r2SCAN+rVV10 gives initially bare bixbyite In2O3(111), after replacing 3.4 O per nm² by 2 Br each (1.78 nm² cell) (remark: a rebuilt layer, which a real surface needn't reach) a highest occupied level of the slab's upper half (relative to vacuum) of -7.54 eV and a lowest unoccupied level of the slab's upper half (relative to vacuum) of -4.73 eV.
r2SCAN+rVV10 gives HF-adsorbed GaN(10$\bar{1}$0) (surface density 3.0 HF nm⁻², no preadsorbed species) (in-plane supercell area: 0.99 nm2) a highest occupied level of the slab's upper half (relative to vacuum) of -7.08 eV and a lowest unoccupied level of the slab's upper half (relative to vacuum) of -4.15 eV.
r2SCAN+rVV10 gives F-exchanged Si(100)-(2×1):Cl (one Cl per dimer atom) with 3.4 Cl per nm² converted to F (in-plane supercell area: 1.18 nm2) (remark: this method missed its lab check on level shifts) a highest occupied level of the slab's upper half (relative to vacuum) of -6.42 eV and a lowest unoccupied level of the slab's upper half (relative to vacuum) of -5.15 eV.
HSE06//r2SCAN+rVV10 predicts that N-adsorbed Ge(100) (θ = 6.3 N/nm², clean starting surface: p(2×2), buckled dimers) (in-plane supercell area: 1.28 nm2) (remark: a rebuilt layer, which a real surface needn't reach; r2SCAN+rVV10 missed its lab check on level shifts) has a highest occupied level of the slab's upper half (relative to vacuum) of -4.95 eV and a lowest unoccupied level of the slab's upper half (relative to vacuum) of -4.00 eV.
HSE06//r2SCAN+rVV10 gives hydroxylated rutile SnO2(110), with 4.7 terminal OH and 4.7 bridging OH per nm², after adsorbing 4.7 HF per nm² (in-plane supercell area: 1.29 nm2) (remark: sensitive to the slab's thickness) a highest occupied level of the slab's upper half (relative to vacuum) of -8.29 eV and a lowest unoccupied level of the slab's upper half (relative to vacuum) of -4.89 eV.
r2SCAN+rVV10 predicts that a restructured amorphous Al$_{2}$O$_{3}$ surface bearing OH groups following uptake of 1.8 HF per nm² (in-plane supercell area: 1.11 nm2) (remark: a rebuilt layer, which a real surface needn't reach; one patch of a glass that a learned potential made) has a highest occupied level of the slab's upper half (relative to vacuum) of -5.87 eV and a lowest unoccupied level of the slab's upper half (relative to vacuum) of -1.65 eV.
HSE06//r2SCAN+rVV10 gives hydroxylated wz-ZnO(0001) with a bridging OH density of 5.6 nm⁻², after 1.8 nm⁻² of the OH were replaced by F (in-plane supercell area: 1.08 nm2) (remark: the polar slab has an unscreened field) a highest occupied level of the slab's upper half (relative to vacuum) of -5.84 eV and a lowest unoccupied level of the slab's upper half (relative to vacuum) of -2.94 eV.
HSE06//r2SCAN+rVV10 gives a rearranged form of bare β-Ga2O3(010), after adsorbing 5.1 HF per nm² (1.37 nm² cell) (remark: a rebuilt layer, which a real surface needn't reach) a highest occupied level of the slab's upper half (relative to vacuum) of -9.26 eV and a lowest unoccupied level of the slab's upper half (relative to vacuum) of -3.90 eV.
HSE06//r2SCAN+rVV10 gives 4H-SiC(0001), with one H on each top Si atom, after replacing 9.2 H per nm² by F (0.98 nm² cell) (remark: a rebuilt layer, which a real surface needn't reach; on the hexagonally stacked one of this polytype's two terraces; r2SCAN+rVV10 missed its lab check on level shifts) a highest occupied level of the slab's upper half (relative to vacuum) of -8.63 eV and a lowest unoccupied level of the slab's upper half (relative to vacuum) of -5.25 eV.
HSE06//r2SCAN+rVV10 predicts that HBr-adsorbed InP(110) (surface density 2.0 HBr nm⁻², no preadsorbed species) (in-plane supercell area: 1.47 nm2) (remark: r2SCAN+rVV10 missed its lab check on level shifts) has a highest occupied level of the slab's upper half (relative to vacuum) of -6.37 eV and a lowest unoccupied level of the slab's upper half (relative to vacuum) of -4.50 eV.
r2SCAN+rVV10 predicts that AlN (10$\bar{1}$0) surface, bare before adsorption, with 4.3 × 10¹⁴ F atoms/cm² adsorbed (in-plane supercell area: 0.93 nm2) (remark: a rebuilt layer, which a real surface needn't reach) has a highest occupied level of the slab's upper half (relative to vacuum) of -5.65 eV and a lowest unoccupied level of the slab's upper half (relative to vacuum) of -3.93 eV.
r2SCAN+rVV10 predicts that a restructured amorphous Ta$_{2}$O$_{5}$ surface bearing OH groups following uptake of 0.8 HF per nm² (in-plane supercell area: 1.27 nm2) (remark: one patch of a glass that a learned potential made) has a highest occupied level of the slab's upper half (relative to vacuum) of -7.33 eV and a lowest unoccupied level of the slab's upper half (relative to vacuum) of -3.38 eV.
r2SCAN+rVV10 gives a reconstructed, initially clean β-Si$_{3}$N$_{4}$(0001) slab with 3 Cl substituted for each of 1.3 N atoms per nm² (in-plane supercell area: 1.50 nm2) (remark: a rebuilt layer, which a real surface needn't reach) a highest occupied level of the slab's upper half (relative to vacuum) of -6.82 eV and a lowest unoccupied level of the slab's upper half (relative to vacuum) of -3.45 eV.
HSE06//r2SCAN+rVV10 predicts that Si0.5Ge0.5(100)-(2×1), with one H on each dimer atom, after adsorbing 0.8 HF per nm² (1.23 nm² cell) (remark: a rebuilt layer, which a real surface needn't reach; one random arrangement of the alloy; r2SCAN+rVV10 missed its lab check on level shifts) has a highest occupied level of the slab's upper half (relative to vacuum) of -5.33 eV and a lowest unoccupied level of the slab's upper half (relative to vacuum) of -3.44 eV.
r2SCAN+rVV10 predicts that originally adsorbate-free amorphous HfO$_{2}$ following an uptake of 2.5 HCl per nm² (in-plane supercell area: 1.20 nm2) (remark: a rebuilt layer, which a real surface needn't reach; one patch of a glass that a learned potential made) has a highest occupied level of the slab's upper half (relative to vacuum) of -6.92 eV and a lowest unoccupied level of the slab's upper half (relative to vacuum) of -2.69 eV.
HSE06//r2SCAN+rVV10 gives originally bare MgO(100) in which 5.7 O per nm² were replaced by 2 Br apiece (in-plane supercell area: 1.41 nm2) (remark: a rebuilt layer, which a real surface needn't reach) a highest occupied level of the slab's upper half (relative to vacuum) of -7.71 eV and a lowest unoccupied level of the slab's upper half (relative to vacuum) of -2.61 eV.
r2SCAN+rVV10 gives initially bare rutile TiO2(110), after adsorbing 3.5 HF per nm² (1.15 nm² cell) (remark: a rebuilt layer, which a real surface needn't reach; sensitive to the slab's thickness) a highest occupied level of the slab's upper half (relative to vacuum) of -7.76 eV and a lowest unoccupied level of the slab's upper half (relative to vacuum) of -5.16 eV.
r2SCAN+rVV10 predicts that hydroxylated monoclinic ZrO$_{2}$($\bar{1}$11), with 4.5 bridging OH per nm², after replacing 0.8 OH per nm² by Cl (in-plane supercell area: 1.33 nm2) has a highest occupied level of the slab's upper half (relative to vacuum) of -6.76 eV and a lowest unoccupied level of the slab's upper half (relative to vacuum) of -2.44 eV.
r2SCAN+rVV10 predicts that a rearranged form of α-cristobalite SiO2(101) with NH2, after replacing 3.7 NH2 per nm² by Cl (in-plane supercell area: 1.63 nm2) (remark: the surface is metastable, as it has a lower form) has a highest occupied level of the slab's upper half (relative to vacuum) of -6.92 eV and a lowest unoccupied level of the slab's upper half (relative to vacuum) of -1.48 eV.
HSE06//r2SCAN+rVV10 gives reconstructed hydroxylated hexagonal La$_{2}$O$_{3}$(0001) (OH-terminated) with 5.0 OH/nm² replaced by Br (in-plane supercell area: 1.20 nm2) (remark: a rebuilt layer, which a real surface needn't reach) a highest occupied level of the slab's upper half (relative to vacuum) of -7.47 eV and a lowest unoccupied level of the slab's upper half (relative to vacuum) of -2.67 eV.
HSE06//r2SCAN+rVV10 gives initially bare amorphous InGaZnO4, after adsorbing 0.9 HF per nm² (1.16 nm² cell) (remark: one patch of a glass that a learned potential made) a highest occupied level of the slab's upper half (relative to vacuum) of -7.53 eV and a lowest unoccupied level of the slab's upper half (relative to vacuum) of -4.43 eV.
r2SCAN+rVV10 gives initially clean bixbyite Y$_{2}$O$_{3}$(111) after adsorption of 0.5 HCl/nm² (in-plane supercell area: 1.94 nm2) a highest occupied level of the slab's upper half (relative to vacuum) of -5.87 eV and a lowest unoccupied level of the slab's upper half (relative to vacuum) of -2.00 eV.
r2SCAN+rVV10 predicts that initially pristine α-MoO$_{3}$(010) after substitution of 2 F for each of 5.4 O atoms per nm² (in-plane supercell area: 1.29 nm2) (remark: a rebuilt layer, which a real surface needn't reach; the slab may be too thin) has a highest occupied level of the slab's upper half (relative to vacuum) of -9.33 eV and a lowest unoccupied level of the slab's upper half (relative to vacuum) of -7.26 eV.